First-principles data

Calculations on Ge (Fd-3m) with In on 0.781% of the Ge sites (3.4×10²⁰ cm⁻³) (periodic array of neutral dopants, at the undoped r2SCAN lattice, no spin-orbit coupling, conduction band edge taken at L) with LAK on r2SCAN geometries (remark: the same calculation in HSE06 missed its lab check) yield a calculated Eg(doped) − Eg(undoped), taken between host-like band edges of -0.062 eV.
With optB88-vdW//rev-vdW-DF2, we obtain for the elementary step star-C4(ads) → CCC(ads) + C(ads) on the Al termination of RuAl(100) (star-C4: three bare carbon atoms around a fourth) (remark: not checked against measurements) a ΔrE for separately adsorbed species of -1.39 eV.
With r2SCAN + a Boltzmann size-effect model, we obtain for PbTi₂C MAX phase (single-crystalline, (101̄0) top surface, in-plane current with I ⟂ [1̄21̄0], specularity parameter p = 0 at all surfaces) (remark: not checked against measurements; its bulk resistivity comes from a calculation that missed its lab check) a 295 K resistivity of a square nanowire, 5 nm × 5 nm cross-section of 116 μΩ cm, a 295 K resistivity of a square nanowire, 10 nm × 10 nm cross-section of 87.9 μΩ cm and a 295 K resistivity of a square nanowire, 20 nm × 20 nm cross-section of 72.5 μΩ cm.
Calculations on the B impurity at the Mo(110)/bcc-Ta(110) coincidence-site-lattice interface (substituting on the most compressed Mo site, one solute atom per 0.63 nm², matched at 9:8 surface cells, rotated by 19.5°, Ta strained by 1.1% and 1.1%) with r²SCAN (remark: not checked against measurements; an idealized interface, with no sites tried inside the Ta; an atom of the conductor has entered the other material) yield a solute segregation energy, referenced to an interstitial site in bulk Mo (negative values favour segregation) of 0.40 eV.